HfTi₃VN₅ (R3m), Mn_V center, 1 of 4 replaced | DFT-PBEsol | density of states within about 0.4 eV of the Fermi level 0.446 states/eV per atom | spin polarisation near the Fermi level 6.20 % | net spin moment of the cell 3.362 μB | largest spin moment on one atom 2.240 μB
TlCdCrCl₆ (P312) | DFT-PBEsol | electron effective mass 1.38 electron masses